{"compound": "Ca3Au8Si3", "space_group": "P-1, #2", "system": "Ag_Au (site 4 of 4), on 1 of 16 sublattice sites", "method": "OFR2", "remark": "doubtful: it includes the strain energy of another functional's geometry", "substitution energy [eV]": 0.21}
{"compound": "Sn2Ge9Si", "space_group": "P3m1", "system": "Ga substituting for Ge (site 7 of 9), 1 in 36", "method": "r2SCAN", "remark": "doubtful", "substitution energy [eV]": -0.07}
{"compound": "GeS2", "space_group": "I-42d, #122", "system": "In_Ge, on 1 of 16 sublattice sites", "method": "PBEsol", "substitution energy [eV]": 0.93}
{"compound": "Y2Co4GaGe3", "space_group": "C222, #21", "system": "Sn_Ge (4-fold site), on 1 of 9 sublattice sites", "method": "GAM", "remark": "doubtful: it includes the strain energy of another functional's geometry", "substitution energy [eV]": 0.57}
{"compound": "B11 TiAu", "system": "W_Au, on 1 of 16 sublattice sites", "method": "r2SCAN-L", "remark": "doubtful: it includes the strain energy of another functional's geometry", "substitution energy [eV]": 2.35}
{"compound": "V3As2", "space_group": "P4/m, #83", "system": "Bi_As (8-fold site), on 1 of 16 sublattice sites", "method": "PBEsol", "substitution energy [eV]": 2.23}
{"compound": "normal spinel MgAl2O4", "system": "Y_Mg, on 1 of 8 sublattice sites", "method": "LDA", "substitution energy [eV]": 2.08}
{"compound": "D022 VAl3", "system": "Re_Al (site 2 of 2), on 1 of 27 sublattice sites", "method": "LAK", "remark": "doubtful: it includes the strain energy of another functional's geometry", "substitution energy [eV]": 1.43}
{"compound": "In4Ga4Se7Te", "space_group": "Pm", "system": "Pb substituting for In (site 1 of 4), 1 in 8", "method": "HSE06+D3(BJ)", "remark": "doubtful: it includes the strain energy of another functional's geometry", "substitution energy [eV]": 1.66}
{"compound": "Ga5AlAsSb5", "space_group": "Pm", "system": "Sn substituting for Ga (site 5 of 5), 1 in 20", "method": "PBEsol+D3(BJ)", "remark": "doubtful: it includes the strain energy of another functional's geometry", "substitution energy [eV]": 0.57}
{"compound": "MoSi2-type Ti2Pd", "system": "Be_Pd, on 1 of 9 sublattice sites", "method": "r2SCAN", "substitution energy [eV]": 1.52}
{"compound": "UWB4", "space_group": "Cmmm, #65", "system": "Zr_U, on 1 of 4 sublattice sites", "method": "r2SCAN", "remark": "doubtful", "substitution energy [eV]": -0.22}
{"compound": "Mg5Sb", "space_group": "Cmmm, #65", "system": "Mn_Mg (site 2 of 3), on 1 of 30 sublattice sites", "method": "r2SCAN+rVV10", "remark": "doubtful: it includes the strain energy of another functional's geometry", "substitution energy [eV]": 0.25}
{"compound": "stannite Cu2ZnGeSe4", "space_group": "I-42m, #121", "system": "Sb_Zn, on 1 of 4 sublattice sites", "method": "LAK", "remark": "doubtful: it includes the strain energy of another functional's geometry", "substitution energy [eV]": 3.02}
{"compound": "YPd3AuB", "space_group": "P6/mmm, #191", "system": "Lu_Y (18-fold site), on 1 of 6 sublattice sites", "method": "r2SCAN+SOC", "remark": "doubtful: it includes the strain energy of another functional's geometry", "substitution energy [eV]": 0.18}
{"compound": "La4HfAs5", "space_group": "I4, #79", "system": "Sn_As (next to 2 Hf and 4 La), on 1 of 15 sublattice sites", "method": "vdW-DF-C09", "remark": "doubtful: it includes the strain energy of another functional's geometry", "substitution energy [eV]": 1.82}
{"compound": "Cu3Au-type PtCu3", "system": "Li_Pt, on 1 of 8 sublattice sites", "method": "HSE06", "substitution energy [eV]": 0.33}
{"compound": "HfMoN2", "space_group": "P312, #149", "system": "vanadium atom occupying a Mo lattice site (site 3 of 3), on 1 of 9 sublattice sites", "method": "PET-MAD-S 1.6 (machine-learned potential)", "substitution energy [eV]": -0.84}
{"compound": "Cu2HgSiS2Se2", "space_group": "Fmm2", "system": "Ge substituting for Si, 1 in 4", "method": "HSE06", "remark": "doubtful: it includes the strain energy of another functional's geometry", "substitution energy [eV]": 0.74}
{"compound": "1T-SiTe2", "space_group": "P-3m1, #164", "system": "Ag_Si, on 1 of 9 sublattice sites", "method": "rev-vdW-DF2", "substitution energy [eV]": 0.15}
{"compound": "NbSe2", "space_group": "P63/mmc", "system": "Cu substituting for Nb (site 2 of 2), 1 in 12", "method": "optB88-vdW", "remark": "doubtful: it includes the strain energy of another functional's geometry", "substitution energy [eV]": 3.58}
{"compound": "Ti2MnIr2CoAl2", "space_group": "P-4m2", "system": "Fe substituting for Mn, 1 in 4", "method": "r2SCAN+rVV10", "remark": "doubtful: it includes the strain energy of another functional's geometry", "substitution energy [eV]": -1.03}
{"compound": "Ni6CuIn5", "space_group": "P-6m2", "system": "Co substituting for Ni, 1 in 18", "method": "r2SCAN", "substitution energy [eV]": 0.86}
{"compound": "NiAgCu2In8", "space_group": "C222, #21", "system": "Co_Cu (next to 8 In and 2 Ni), on 1 of 6 sublattice sites", "method": "MACE-MPA-0 (machine-learned potential)", "substitution energy [eV]": 0.10}